formula & space group & system & method & distance from aluminum to the furthest atom in its first coordination sphere [Å] & strain component in the direction normal to (100) [%] \\
\hline
Ga3AlAs2Sb2 & Pmm2 & +1.6% biaxial strain in the (100) plane & HSE06 & 2.659 & -0.779 \\